Simulation summary

Crystal & Space group & Theory & Debye temperature derived from elastic moduli [K] \\
\hline
ordered In$_{0.5}$Ga$_{0.5}$P & Cm & PET-MAD-S 1.6 (machine-learned potential) & 347.9 \\
ordered Al$_{0.5}$In$_{0.5}$P & P-4m2 & PBE+D4 & 376.2 \\